Pt5Li4 (space group I4/mmm)
functional: DFT (r2SCAN)
ΔE<sub>f</sub>: -0.48 eV atom⁻¹

K4NiPdTe4 (space group C2/m)
functional: DFT-LDA
remark: doubtful: it includes the strain energy of another functional's geometry
ΔE<sub>f</sub>: -0.72 eV atom⁻¹

CuBiO2 (space group P63/mmc)
functional: rSCAN
remark: doubtful: it includes the strain energy of another functional's geometry
ΔE<sub>f</sub>: -0.86 eV atom⁻¹

Rb<sub>2</sub>LaSbTe<sub>3</sub>S (space group No. 6)
functional: hybrid DFT (HSE06)
ΔE<sub>f</sub>: -1.19 eV atom⁻¹

ZrCoGa<sub>2</sub> (space group No. 63)
functional: hybrid DFT (HSE06)
ΔE<sub>f</sub>: -0.44 eV atom⁻¹

SrCaZrVO<sub>6</sub> (space group No. 216)
functional: TPSS
remark: doubtful: it includes the strain energy of another functional's geometry
ΔE<sub>f</sub>: -3.01 eV atom⁻¹

La3InTe6 (space group R3m)
functional: r²SCAN+D3(BJ)
ΔE<sub>f</sub>: -1.37 eV atom⁻¹

WTaCo<sub>8</sub>Al<sub>2</sub> (space group No. 156)
functional: DFT (PBEsol)
ΔE<sub>f</sub>: -0.19 eV atom⁻¹

C<sub>52</sub>H<sub>46</sub>O<sub>4</sub> (space group No. 2)
functional: TM
remark: doubtful: it includes the strain energy of another functional's geometry
ΔE<sub>f</sub>: -0.08 eV atom⁻¹

PtTe (space group No. 194)
functional: RPA@r²SCAN
ΔE<sub>f</sub>: -0.14 eV atom⁻¹

IrPt<sub>4</sub>Ag<sub>3</sub> (space group No. 156)
functional: DFT (r2SCAN)
remark: doubtful: it includes the strain energy of another functional's geometry
ΔE<sub>f</sub>: 0.11 eV atom⁻¹

In<sub>4</sub>AsSb<sub>3</sub> (space group No. 121)
functional: PET-OMat-S (machine-learned potential)
ΔE<sub>f</sub>: -0.14 eV atom⁻¹